optB88-vdW gives Ir2AgCu3Al2 (R3m) (+2% biaxial strain in the (0001) plane) a calculated band gap Eg of 0.00 eV.
PBEsol+DMFT gives TaSn2MnO8 (Immm) a calculated band gap Eg of 1.81 eV.
r2SCAN gives NiAs-type scandium monotelluride (strained +0.75% in shear between [1-100] and [11-20]) a calculated band gap Eg of 0.00 eV.
GAM gives AgGa (Pm-3m) a calculated band gap Eg of 0.00 eV.
HSE06+D3 predicts that C18Br2F10N2S2 (P21/c) (2 GPa) has a calculated band gap Eg of 2.94 eV.
optB88-vdW gives CaLa2Zn6 (P6/mmm) a calculated band gap Eg of 0.00 eV.
PBEsol predicts that CoRhNi4Al8 (P2/m) has a calculated band gap Eg of 0.00 eV.
HSE06 predicts that Mg2Co2Pb (P4/mbm) (remark: doubtful: the cell isn't fully relaxed) has a calculated band gap Eg of 0.00 eV.
HSE06 predicts that Ni2Ru4Lu5Y (I4/mmm) has a calculated band gap Eg of 0.00 eV.
SCAN gives ordered Si0.5Sn0.5 (P3m1) a calculated band gap Eg of 0.33 eV.
HSEsol gives Mo2WS2Se4 (P3m1) a calculated band gap Eg of 1.19 eV.
HSEsol predicts that In3Au2Co2Sb3 (P3m1) has a calculated band gap Eg of 0.00 eV.